Calculated properties

NpLi2Na2O5 [Cm], (010) surface, film 6.7 angstroms in thickness by GGA-PBEsol -> mean distance to the nearest neighbour 2.053 Å, distance between the film's outermost nuclei 4.692 Å, shortest distance between two atoms 1.933 Å
Ga2Mo3VC2 [P3m1], (11-20) surface, film 7.5 angstroms in thickness by r2SCAN meta-GGA -> mean distance to the nearest neighbour 2.176 Å, distance between the film's outermost nuclei 6.284 Å, shortest distance between two atoms 1.909 Å